DFT results

We ran r²SCAN on MgHg3S4 (C2/m) and found that its volume is 21.7 A^3/atom. When Ga2Al3PAs4 (Imm2) is calculated with MACE-MPA-0 (machine-learned potential) (remark: without LO-TO splitting), the maximum zone-center phonon frequency (no LO-TO splitting) is 390 cm⁻¹. When YSc3In2N6 (Amm2) (-1.2% biaxial strain in the (001) plane) is calculated with rSCAN (remark: doubtful), the electron effective mass m* is 0.40 m0. We ran r²SCAN on Ta2RuSi2 (P4/mbm) and found that its volume is 15.0 A^3/atom. When Ag2CuInS4 (Ama2) is calculated with HSE, the DOS near EF (about ±0.4 eV) is 0.516 states/eV per atom. When Hf2ZnC (Cmcm) is calculated with PET-OMAD-S (machine-learned potential), the volume is 15.3 A^3/atom. We ran r²SCAN on CdO (Fm-3m) and found that its cell length a is 4.724 Å, its mass density is 8.091 g cm⁻³, its mean NN distance is 2.362 Å, its minimum distance from Cd to its nearest neighbors is 2.362 Å and its largest Cd–ligand distance in the first coordination shell is 2.362 Å. In the lab, CdO (Fm-3m) shows a = 4.694 Å (cubic) and a density of 8150 kg/m³ (cubic, 298 K). We ran PET-OMat-S (machine-learned potential) on LiNbO3-type ZnSnO3 (R3c) (+1.5% biaxial strain in the (11-20) plane) and found that its energy difference ΔE with respect to the unstrained lattice is 4.231 meV per atom and its ⟨σ∥⟩ (tension positive) is 3.746 GPa.